First-principles data

## amorphous In-Ga-O with In:Ga = 1:1, In atom (neighbours O at 2.09, 2.10, 2.14, 2.21 and 2.30 Å; nearest metal Ga at 3.13 Å; 2.06 Å from the defect) at an O vacancy (charge +1; the missing O was bonded to 1 In and 2 Ga; nearest metals Ga at 1.6 Å, In at 2.1 Å, Ga at 2.8 Å, In at 3.4 Å and Ga at 3.5 Å)
LAK on r2SCAN geometries results
remark: not checked against measurements; a learned potential made the glass; the isotropic part lacks core polarization
a_iso(¹¹⁵In): 758 MHz
principal ¹¹⁵In hyperfine coupling constant of least magnitude: 714 MHz
A_mid(¹¹⁵In) (hyperfine principal value of intermediate magnitude): 720 MHz
principal ¹¹⁵In hyperfine coupling constant of greatest magnitude: 840 MHz

## amorphous oxide with a metal composition of In:Ga:Zn = 2:3:1, In atom (neighbours O at 2.06, 2.17, 2.25 and 2.25 Å; nearest metal Zn at 2.94 Å; 3.85 Å from the defect) with the most spin in its sphere at an O vacancy with one H 6.0 Å away (charge 0; as H on metal; the missing O was bonded to 1 In and 2 Ga; the metals nearest to the vacant site are In at 2.0 Å, Zn at 2.2 Å, Ga at 2.5 Å, Ga at 3.0 Å and In at 3.1 Å)
r2SCAN results
remark: not checked against measurements; a learned potential made the glass; this method's Ga and In couplings were 30 to 70% too small in two measured radicals; the isotropic part lacks core polarization; this form is never the stable one in HSE06
a_iso(¹¹⁵In): 4311 MHz
principal ¹¹⁵In hyperfine coupling constant of least magnitude: 4224 MHz
A_mid(¹¹⁵In) (hyperfine principal value of intermediate magnitude): 4226 MHz
principal ¹¹⁵In hyperfine coupling constant of greatest magnitude: 4484 MHz

## amorphous In-Ga-Zn oxide (In:Ga:Zn = 3:1:1), In atom (neighbours O at 2.14, 2.17, 2.24, 2.26 and 2.28 Å; H at 1.83 Å; nearest metal Ga at 3.01 Å; 1.83 Å from the defect) at an O vacancy holding one H (charge 0; as H on metal; the missing O was bonded to 3 In; nearest metals In at 2.0 Å, In at 2.1 Å, In at 2.1 Å, Ga at 3.5 Å and In at 3.8 Å)
HSE06 on r2SCAN geometries results
remark: not checked against measurements; a learned potential made the glass; it may ionize in a larger cell; this method's Ga and In couplings were 30 to 70% too small in two measured radicals; the isotropic part lacks core polarization; this form is never the stable one in HSE06
a_iso(¹¹⁵In): 170 MHz
principal ¹¹⁵In hyperfine coupling constant of least magnitude: 159 MHz
A_mid(¹¹⁵In) (hyperfine principal value of intermediate magnitude): 159 MHz
principal ¹¹⁵In hyperfine coupling constant of greatest magnitude: 191 MHz

## amorphous In-Ga oxide (In:Ga = 1:2), In atom (neighbours O at 2.16, 2.17, 2.22, 2.22, 2.26 and 2.28 Å; nearest metal Ga at 3.10 Å; 5.88 Å from the defect) at an O vacancy holding one H (charge 0; as H on metal; the missing O was bonded to 4 In; nearest metals In at 2.0 Å, In at 2.3 Å, In at 2.4 Å, Ga at 3.4 Å and Ga at 3.6 Å)
LAK on r2SCAN geometries results
remark: not checked against measurements; a learned potential made the glass; it may ionize in a larger cell; the isotropic part lacks core polarization; this form is never the stable one in HSE06
a_iso(¹¹⁵In): 220 MHz
principal ¹¹⁵In hyperfine coupling constant of least magnitude: 219 MHz
A_mid(¹¹⁵In) (hyperfine principal value of intermediate magnitude): 219 MHz
principal ¹¹⁵In hyperfine coupling constant of greatest magnitude: 221 MHz